Simulation summary

the indium gallium aluminum antimonide In₃GaAlSb₅ (R3m) was studied in PET-OMAD-S (machine-learned potential), where its shear modulus (VRH average) equals 23.71 GPa, its Hill Young's modulus EH equals 60.76 GPa, its C11 equals 82.26 GPa, its C12 equals 30.53 GPa, its C13 equals 25.69 GPa and its C33 equals 88.58 GPa.
Within LDA, Sn₂Pt₂S₃Se₅ (Pm) (remark: doubtful: it includes the strain energy of another functional's geometry) is found to have a formation energy from the elements of -0.41 eV/atom.
Within optPBE-vdW, NaLi3Be2Te4 (Cm) is found to have a formation energy from the elements of -0.72 eV/atom.
Cd2Zr3O8 (C2/m) (-2.4% uniaxial strain along [001], other dimensions held) was studied in HSE06+BSE, where its 589 nm refractive index with excitonic contributions included equals 2.173.
the Pt-Pd-Ag-In compound PtPdAgIn (Pmmm) was studied in RPA@r2SCAN, where its formation energy from the elements equals -0.41 eV/atom.
Within MACE-MPA-0 (machine-learned potential), RuCu8 (I4/mmm) is found to have a shear modulus (VRH average) of 52.37 GPa, a Hill Young's modulus EH of 140.2 GPa, a C11 of 233.8 GPa, a C12 of 77.51 GPa, a C13 of 129.0 GPa and a C33 of 166.7 GPa.
BaSr₂Tl₃Sn₃H₃ (R3) was studied in revM11 (remark: doubtful), where its computed Eg equals 3.46 eV.
the Ta-Ni-Co compound Ta₄NiCo (I422) was studied in PET-OMat-S (machine-learned potential), where its lowest zone-centre optic mode frequency (negative when imaginary) equals 96.67 cm^-1.
Within PET-OMat-S (machine-learned potential), the gold indium tin antimonide Au₂InSnSb₂ (R3m) (remark: without LO-TO splitting) is found to have a highest-frequency Γ mode without LO–TO splitting of 117 cm^-1.
Within r2SCAN, Ta₂Ti₄CN₂ (C2) is found to have an atomic volume of 12.8 Å³ per atom.
Within LDA, TlGeP (P3m1) is found to have a formation energy from the elements of 0.13 eV/atom.
Within PET-OMat-S (machine-learned potential), InAl₃P₂Bi₂ (Amm2) is found to have an atomic volume of 27.9 Å³ per atom.
Within r2SCAN, Sn₅Si₂C (Cmm2) is found to have a computed Eg of 0.00 eV.
Within mBEEF, In₃AlAs₂SbP (Cm) is found to have a conduction-band effective mass of 0.05 mₑ.
Within vdW-DF-cx, Zr2HfC2N (P-3m1) is found to have a D(E) averaged from about 0.2 eV below to about 0.2 eV above EF of 0.176 states/eV per atom.
HfTa2WO10 (P4mm) (+5.4% shear strain between [110] and [001]) was studied in HSE06, where its computed minimum vertical band gap equals 3.433 eV, its strain energy equals 3.183 meV/atom and its τ equals 1.376 GPa.
Within HSE06, zinc-blende ZnTe (external pressure of 6 GPa) is found to have a computed Eg of 2.76 eV. In the lab, ZnTe (sphalerite, F-43m) at ambient pressure shows a band gap of 2.25 eV (at Γ).
Within PET-OMAD-S (machine-learned potential), AlGa₂P₂Sb (Cm) (remark: without LO-TO splitting) is found to have a highest-frequency Γ mode without LO–TO splitting of 420 cm^-1.
Within HSE06+D3(BJ), α-SnO (P4/nmm) is found to have a D(E) averaged from about 0.2 eV below to about 0.2 eV above EF of 0.030 states/eV per atom.
Cd2Zn2SeTe3 (Pmm2) was studied in LDA, where its formation energy from the elements equals -0.43 eV/atom.
Within PBEsol, InAlBSb₃ (Cm) is found to have an atomic volume of 26.4 Å³ per atom.
Within r2SCAN, the Mg-Sr compound Mg₂Sr (Fd-3m) is found to have a lowest zone-centre optic mode frequency (negative when imaginary) of 106.1 cm^-1.
the vanadium telluride VTe₂ (P-3m1) (at the lattice parameters of SnTe₂) was studied in r2SCAN+SOC, where its net magnetization equals 0.62 μB/atom.
Within vdW-DF2, Mg₃PBr₃ (Pm) is found to have a lowest zone-centre optic mode frequency (negative when imaginary) of 38.48 cm^-1.
ScZnPO (R-3m) was studied in MACE-MPA-0+D3(BJ) (machine-learned potential), where its C44 equals 53.57 GPa, its polycrystalline Poisson's ratio ν (Hill average) equals 0.305, its longitudinal sound velocity vl (polycrystalline) equals 6.519 km/s, its transverse acoustic velocity vT in polycrystalline form equals 3.451 km/s and its Debye temperature (elastic) equals 471.8 K.
Within PBEsol+DMFT, the zinc silver rhodium hydride ZnAgRhH₆ (F-43m) is found to have a largest persistent d-electron local moment in the paramagnet of 0.048 μ_B and a largest instantaneous d-shell magnetic moment of 1.093 μ_B.
Within Stillinger-Weber (force field), the cadmium mercury zinc sulfide CdHg₃ZnS₅ (R3m) (external pressure of 1 GPa) (remark: without LO-TO splitting) is found to have a highest-frequency Γ mode without LO–TO splitting of 453 cm^-1.
LiSbS (C2/m) (external pressure of 3 GPa) was studied in r2SCAN, where its atomic volume equals 21.3 Å³ per atom.
LaCoSn5 (P4/mmm) was studied in HSE06, where its C33 equals 137.0 GPa, its C44 equals 26.30 GPa, its polycrystalline Poisson's ratio ν (Hill average) equals 0.292, its longitudinal sound velocity vl (polycrystalline) equals 3.903 km/s, its transverse acoustic velocity vT in polycrystalline form equals 2.116 km/s and its Debye temperature (elastic) equals 244.7 K.
the potassium thallium chloride K₂TlCl₃ (Immm) (+1% (100) biaxial strain) was studied in SevenNet-0 (machine-learned potential), where its atomic volume equals 33.3 Å³ per atom.
Ag₂HgSiS₂Se₂ (Fmm2) was studied in HSE06, where its computed Eg equals 1.08 eV.
Hf4Cr (I4/m) (on the lattice of Ta4Cr) was studied in PBEsol (remark: without LO-TO splitting), where its highest-frequency Γ mode without LO–TO splitting equals 258 cm^-1.